Computed values

- yttrium tantalum carbide YTa₃C₄ (No. 65): r²SCAN energy of formation -0.64 eV/atom
- ScCl (scandium(I) chloride) (No. 166): r2SCAN+rVV10 energy of formation -1.74 eV/atom
- Cs3NpCl6 (C2/m): r2SCAN+U energy of formation -2.35 eV/atom
- RaCmF₅ (No. 15): r²SCAN energy of formation -4.20 eV/atom